## MgHg2Se3 (#44), Hg_{Mg}, Δμ at the growth limit of lowest defect ΔHf
r2SCAN+rVV10 with HSE06 band edges results
defect formation energy with EF halfway between the VBM and CBM: 0.00 eV

## anatase (titanium dioxide), Ti_{i}, Δμ at the growth limit of lowest defect ΔHf
r2SCAN with HSE06 band edges results
remark: further charges may be stable
defect formation energy with EF halfway between the VBM and CBM: -5.49 eV